Simulation summary

LaNiBi in P63/mmc | PET-OMat-S (machine-learned potential) (remark: without LO-TO splitting) | highest phonon wavenumber at q = 0 (without LO–TO splitting): 180 1/cm
Rb$_{2}$NbBr$_{2}$I$_{4}$ in I4/mmm | rVV10 (remark: doubtful: it includes the strain energy of another functional's geometry) | formation enthalpy: -1.4 eV/atom